{"formula": "gas-phase dissociative electron attachment e⁻ + MoCpBr2 → MoBr2 + Cp⁻", "xc": "PBE0-D3(BJ)//ωB97X-D3(BJ)", "remark": "not checked against measurements", "thermochemical threshold energy at 0 K [eV]": 2.06}
{"formula": "the gas-phase ion-pair formation e⁻ + TaF3Cl2 → TaF3Cl⁺ + Cl⁻ + e⁻", "xc": "ωB97M-V//ωB97X-D3(BJ)", "remark": "not checked against measurements", "thermochemical threshold energy at 0 K [eV]": 8.07}
{"formula": "gas-phase dissociative ionization e⁻ + Rh(EtCp)(CO)2 → Rh(CO)2 + EtCp⁺ + 2 e⁻", "xc": "PBE0-D3(BJ)//ωB97X-D3(BJ)", "remark": "not checked against measurements; a ground state's spin is unsure", "thermochemical threshold energy at 0 K [eV]": 11.49}
{"formula": "the gas-phase dissociative electron attachment e⁻ + SbO(OH) → SbO⁻ + OH", "xc": "ωB97M-V//ωB97X-D3(BJ)", "remark": "not checked against measurements", "thermochemical threshold energy at 0 K [eV]": 2.14}
{"formula": "Ir⁻ formation from gaseous Ir(C₂H₄) by electron attachment with loss of neutral C₂H₄", "xc": "CCSD(T)//ωB97X-D3(BJ)", "remark": "not checked against measurements", "thermochemical threshold energy at 0 K [eV]": 0.38}
{"formula": "electron-impact dissociative attachment of OCH₂CF₃ gas forming CF₃CHO and H⁻", "case": "parent molecule: 2,2,2-trifluoroethoxyl radical", "xc": "B2GP-PLYP-D3(BJ)//ωB97X-D3(BJ)", "remark": "not checked against measurements", "thermochemical threshold energy at 0 K [eV]": 0.45}
{"formula": "gas-phase dissociative ionization e⁻ + Ta(NtBu)(NMe2)3 → Ta(NMe2)3⁺ + NtBu + 2 e⁻", "xc": "ωB97M-V//ωB97X-D3(BJ)", "remark": "not checked against measurements", "thermochemical threshold energy at 0 K [eV]": 11.12}
{"formula": "the gas-phase dissociative electron attachment e⁻ + SiMe3(NEt2) → SiMe3⁻ + NEt2", "xc": "r2SCAN-D4//ωB97X-D3(BJ)", "remark": "not checked against measurements", "thermochemical threshold energy at 0 K [eV]": 2.97}
{"formula": "gas-phase ion-pair formation e⁻ + Mn(MeCp)(CO) → Mn(CO)⁺ + MeCp⁻ + e⁻", "xc": "r2SCAN-D4//ωB97X-D3(BJ)", "remark": "not checked against measurements", "thermochemical threshold energy at 0 K [eV]": 8.74}
{"formula": "the gas-phase dissociative ionization e⁻ + SeI2 → SeI + I⁺ + 2 e⁻", "xc": "ωB97M-V//ωB97X-D3(BJ)", "remark": "not checked against measurements", "thermochemical threshold energy at 0 K [eV]": 11.72}
{"formula": "gas-phase dissociative ionization e⁻ + SiF4(py) → SiF3(py) + F⁺ + 2 e⁻", "case": "py: pyridine", "xc": "ωB97M-V//ωB97X-D3(BJ)", "remark": "not checked against measurements", "thermochemical threshold energy at 0 K [eV]": 23.10}
{"formula": "process e⁻ + GeH₃(CF₃) → GeH₃ + CF₃⁻ (dissociative attachment, gas phase)", "xc": "r2SCAN-D4//ωB97X-D3(BJ)", "remark": "not checked against measurements", "thermochemical threshold energy at 0 K [eV]": 1.52}
{"formula": "electron-impact dissociative attachment of InF₂(NH₂) gas forming InF(NH₂) and F⁻", "xc": "ωB97M-V//ωB97X-D3(BJ)", "remark": "not checked against measurements", "thermochemical threshold energy at 0 K [eV]": 1.30}
{"formula": "loss of neutral OH on electron ionization of gas-phase Ni(OH) to leave Ni⁺ and 2 free electrons", "xc": "ωB97M-V//ωB97X-D3(BJ)", "remark": "not checked against measurements; the double hybrid and the other functionals disagree", "thermochemical threshold energy at 0 K [eV]": 10.95}
{"formula": "the gas-phase dissociative ionization e⁻ + SiCl(OEt) → Si(OEt)⁺ + Cl + 2 e⁻", "xc": "B2GP-PLYP-D3(BJ)//ωB97X-D3(BJ)", "remark": "not checked against measurements", "thermochemical threshold energy at 0 K [eV]": 10.62}
{"formula": "gas-phase dissociative ionization e⁻ + GeCl2(NHMe2) → GeCl(NHMe2) + Cl⁺ + 2 e⁻", "xc": "B2GP-PLYP-D3(BJ)//ωB97X-D3(BJ)", "remark": "not checked against measurements", "thermochemical threshold energy at 0 K [eV]": 17.04}
{"formula": "gas-phase dissociative electron attachment e⁻ + BeMe → Be + CH3⁻", "xc": "PBE0-D3(BJ)//ωB97X-D3(BJ)", "remark": "not checked against measurements", "thermochemical threshold energy at 0 K [eV]": 2.45}
{"formula": "gas-phase dissociative ionization e⁻ + TeH(NMe2) → Te(NMe2)⁺ + H + 2 e⁻", "xc": "ωB97M-V//ωB97X-D3(BJ)", "remark": "not checked against measurements; spin-contaminated", "thermochemical threshold energy at 0 K [eV]": 10.03}
{"formula": "gas-phase dissociative electron attachment e⁻ + AlHEt → AlH⁻ + C2H5", "xc": "B2GP-PLYP-D3(BJ)//ωB97X-D3(BJ)", "remark": "not checked against measurements", "thermochemical threshold energy at 0 K [eV]": 1.60}
{"formula": "gas-phase dissociative electron attachment e⁻ + YCl3(NCMe) → YCl2(NCMe)⁻ (rearranged) + Cl", "case": "NCMe: acetonitrile", "xc": "PBE0-D3(BJ)//ωB97X-D3(BJ)", "remark": "not checked against measurements", "thermochemical threshold energy at 0 K [eV]": 1.89}
{"formula": "the gas-phase dissociative electron attachment e⁻ + RhCl(CO) → RhCl⁻ + CO", "xc": "PBE0-D3(BJ)//ωB97X-D3(BJ)", "remark": "not checked against measurements; a ground state's spin is unsure", "thermochemical threshold energy at 0 K [eV]": 0.58}
{"formula": "gas-phase ion-pair formation e⁻ + GeF4(SMe2) → GeF3(SMe2)⁺ + F⁻ + e⁻", "xc": "PBE0-D3(BJ)//ωB97X-D3(BJ)", "remark": "not checked against measurements", "thermochemical threshold energy at 0 K [eV]": 8.43}
{"formula": "MnH(CO)⁻ + CO⁺ ion-pair channel of gas-phase MnH(CO)₂ under electron impact", "xc": "r2SCAN-D4//ωB97X-D3(BJ)", "remark": "not checked against measurements; a ground state's spin is unsure", "thermochemical threshold energy at 0 K [eV]": 14.08}
{"formula": "the gas-phase ion-pair formation e⁻ + SnOBr → SnBr⁺ + O⁻ + e⁻", "xc": "B2GP-PLYP-D3(BJ)//ωB97X-D3(BJ)", "remark": "not checked against measurements", "thermochemical threshold energy at 0 K [eV]": 8.94}